r2SCAN+rVV10 gives SbAs [Imm2] a formation energy per atom of 0.00 eV/atom. DFT-PBE predicts that Mo2OsB2 [P4/mbm] has a formation energy per atom of -0.26 eV/atom. DFT-r2SCAN predicts that PtSbSe [P213] has a formation energy per atom of -0.47 eV/atom. DFT-r2SCAN predicts that Co3BeGa2 [P4/mmm] has a formation energy per atom of -0.17 eV/atom. DFT-PBEsol gives Mn6P2N [C2/m] a formation energy per atom of -0.43 eV/atom. HSEsol gives RbTh2Se6 [Immm] a formation energy per atom of -1.66 eV/atom. r2SCAN+D4 gives BiAsBr5Cl [P-1] a formation energy per atom of -0.70 eV/atom. DFT-HSE06 predicts that Tl4PbO3 [P3m1] has a formation energy per atom of -0.55 eV/atom. DFT-r2SCAN gives UIrIn [P-62m] a formation energy per atom of -0.57 eV/atom. DFT-PBE gives Mg(CN)2 [P-43m] a formation energy per atom of -0.09 eV/atom. r2SCAN+D4 predicts that 1T-TiTe2 [P-3m1] has a formation energy per atom of -0.83 eV/atom. Experimentally, TiTe2 (P-3m1) has a formation enthalpy of -50.9 kcal/mol, or -0.736 eV/atom. DFT-r2SCAN predicts that Ba2MnHg2As2O2 [I4/mmm] has a formation energy per atom of -1.35 eV/atom. DFT-r2SCAN gives Li2WO4 [Fd-3m] a formation energy per atom of -2.40 eV/atom. In the lab, Li2WO4 (R-3) shows a formation enthalpy of -1603 kJ/mol, or -2.373 eV/atom. DFT-PBE gives Sr2Pb [Pnma] a formation energy per atom of -0.55 eV/atom. r2SCAN+rVV10 predicts that Cs2VCl4F2 [C2/m] has a formation energy per atom of -2.42 eV/atom. r2SCAN+rVV10 gives K3TaMn2P4 [Cm] a formation energy per atom of -0.60 eV/atom.